Simulation summary

Task: estimate the transition-state theory on optB88-vdW//r²SCAN+rVV10 result for the reaction Si-H* + SiMe3(NMe2) → Si-SiMe3* + HNMe2 (SiMe3(NMe2) = (dimethylamino)trimethylsilane) on α-cristobalite SiO2(101) with 4.9 Si-H per nm² (1.63 nm² cell, gas at 10 Pa) (remark: r2SCAN+rVV10 missed its lab check on sticking probabilities; with estimated vibrations).
Answer: log10 k_fwd (k_fwd in s⁻¹, adsorbed reactant) at 250 °C -8.0

Task: estimate the r²SCAN on HSE06 geometries result for a C interstitial (Cᵢ) in monoclinic HfO₂ [P2₁/c, no. 14] (charge -1, spin 1/2, about C1 symmetry, nucleus: O with 3 Hf at 2.03 to 2.15 Å, 2.65 Å from the atom with the most spin) (remark: this charge is never the stable one; in a test radical the isotropic part was over 25% off the all-electron value).
Answer: ¹⁷O isotropic hyperfine coupling constant -16.0 MHz and ¹⁷O anisotropic hfi parameter (A∥ − a)/2 -6.20 MHz

Q: What does r²SCAN+rVV10//rev-vdW-DF2 give for Si(CH₃)₃(OH)* → Si(CH₃)₂(OH)* + CH₃* on Mo(110) (remark: not checked against measurements)?
A: The energy of reaction with all species adsorbed separately is -1.10 eV.

Task: estimate the DD-RSH-CAM + a hydrogenic model with r²SCAN's band mass result for In-site Ta (Ta_In) in GaInZnO₄ [R3m, no. 160] (remark: spin-orbit coupling matters here, and is left out; less sure for a partly filled d or f shell; the host's gap may be too wide).
Answer: (+2/+1) level relative to the valence band maximum 4.36 eV, (+2/+1) level's depth below the conduction band minimum 0.11 eV, (+1/0) level relative to the valence band maximum 4.44 eV and (+1/0) level's depth below the conduction band minimum 0.03 eV